| Formula | Symmetry | Case | Theory | Remark | Result |
|---|---|---|---|---|---|
| ordered Ge0.5Si0.5O2 | Cmmm, No. 65 | point defect N_O (next to 2 Ge and 1 Si), 1 in 16 | GGA-PBE | - | energy of substitution 4.31 eV |
| A15 V3Co | - | point defect Mn_Co, 1 in 8 | GGA-PBEsol | - | density of states within about 0.4 eV of the Fermi energy 0.929 states/eV per atom |
| vacancy-ordered double perovskite Cs2WCl6 | - | point defect Se_Cl, 1 in 24 | GGA-PBEsol | doubtful | density of states within about 0.4 eV of the Fermi energy 0.700 states/eV per atom |
| GaInO3 | R3c, No. 161 | - | PBE+D3(BJ) | doubtful: it includes the strain energy of another functional's geometry | E_form -1.69 eV per atom |
| PdWO4 | Cmmm, No. 65 | ultrathin sheet, 2 layers | rev-vdW-DF2 | doubtful | density of states within about 0.2 eV of the Fermi energy 0.243 states/eV per atom |
| Mg6TeSe5 | P31m, No. 157 | - | GGA-PBEsol | - | low-frequency dielectric constant 7.5 |
| PtNiGe2 (010) surface | Pmc2_1, No. 26 | 6.0 Å film | GGA-PBEsol | - | nearest-neighbor distance averaged over all atoms 2.393 angstrom; slab thickness between the outermost nuclei 4.513 angstrom; shortest interatomic distance 2.380 angstrom |
| MgSn3Ge2Si2N8 | P1, No. 1 | - | SevenNet-0 (machine-learned potential) | - | G_Hill 45.40 GPa; VRH Young's modulus 117.1 GPa; ω_max(Γ) of the simulation cell 907.5 cm^-1; Voigt-Reuss-Hill Poisson ratio ν_VRH 0.290; longitudinal sound speed in the polycrystalline material 5.343 km s⁻¹; transverse elastic wave velocity in the polycrystal 2.907 km s⁻¹ |